DFT results

At the MS2 level, TiW<sub>3</sub> (Pm-3n) (remark: doubtful: it includes the strain energy of another functional's geometry) shows a formation energy per atom of 0.10 eV/atom.

At the r2SCAN+SOC level, S<sub>2</sub>Sc<sub>2</sub>Se<sub>2</sub>Sn (Cm) (remark: doubtful) shows an electron band mass of 0.43 m_0.